Computed values

- BiFeO3 (space group R3c, #161), (0001)-plane biaxial strain: -0.5%: DFT (PBEsol) (remark: not the ground state) net magnetic moment μ 0.6 μB/atom [expt.: BiFeO3 (perovskite): saturation moment per atom 0.01 μB (in a saturating field, 5 K, weak ferromagnetism of canted antiferromagnet, epitaxial film, SQUID magnetometry)]
- Ca3CrReSe7 (space group I4mm): DFT (PBE) net magnetic moment μ 0.3 μB/atom
- GdMo4Si2 (space group P4_2/mnm, #136): PBE+U net magnetic moment μ 1.0 μB/atom
- BaSr3V2O9 (space group P6_3/mmc, #194): PBE+U net magnetic moment μ 0.0 μB/atom
- TaVSi4 (space group P2, #3): DFT (PBE) net magnetic moment μ 0.0 μB/atom
- Ba2FeNbO6 (space group P4/mmm), -1.6% biaxial strain in the (110) plane: DFT (PBE) net magnetic moment μ 0.4 μB/atom
- CaCu5-type LaNi5 (space group P6/mmm), at 16 GPa: DFT-LDA (remark: doubtful) net magnetic moment μ 0.0 μB/atom
- YMn4Co3O12 (space group Im-3, #204): r2SCAN meta-GGA net magnetic moment μ 0.9 μB/atom
- Mn3SnN (space group P-4m2, #115): DFT (PBEsol) net magnetic moment μ 0.0 μB/atom [expt.: Mn3SnN (perovskite, Pm-3m): saturation moment per atom 0.396 μB (ferromagnetic, per Mn atom)]
- FeCoB2 (space group Pmc2_1, #26): SCAN net magnetic moment μ 0.3 μB/atom
- CoFe (space group Cmmm, #65), uniaxially strained by +4.5% along [100], zero transverse strain: DFT (PBEsol) net magnetic moment μ 2.2 μB/atom [expt.: unstrained CoFe (CsCl type (B2), Pm-3m): saturation moment per atom 2.35 μB (atomically ordered)]
- Ti4CrAs (space group P4/mcc, #124): DFT (PBE) net magnetic moment μ 0.0 μB/atom
- PtPd2Ni (space group Pmm2, #25): optB88-vdW net magnetic moment μ 0.4 μB/atom
- Fe2AsI, sheet, +1% uniaxial strain in its plane, at right angles to a shortest lattice vector: HSE06 hybrid DFT net magnetic moment μ 1.6 μB/atom
- ordered Sr0.5Ca0.5CrBi2 (space group P4mm, #99): DFT-LDA (remark: not the ground state) net magnetic moment μ 0.6 μB/atom
- PdPtNi2 (space group R-3m, #166): r2SCAN+rVV10 net magnetic moment μ 0.6 μB/atom
- WCo3PtPd3 (space group P-4m2, #115): DFT-LDA net magnetic moment μ 0.4 μB/atom
- TaTi2Co8Ni (space group Pmm2, #25): DFT (PBE) net magnetic moment μ 0.5 μB/atom
- Co6PdNi (space group Pm), -3% biaxial strain in the (001) plane: DFT (PBEsol) net magnetic moment μ 1.3 μB/atom
- YVAs2 (space group P4/mmm, #123): DFT (PBEsol) net magnetic moment μ 0.0 μB/atom
- FeCoTe2 (space group Imm2, #44): DFT (PBE) net magnetic moment μ 0.4 μB/atom
- Co3TeO6 (space group R3): HSE06 hybrid DFT (remark: not the ground state) net magnetic moment μ 0.9 μB/atom
- MnFe2Pd2Ni7 (space group Pmm2, #25), uniaxial strain ε = +0.8% along [010]: TPSS net magnetic moment μ 1.2 μB/atom
- A15 V3Ga (space group Pm-3n), spins ferromagnetic: r2SCAN meta-GGA net magnetic moment μ 0.5 μB/atom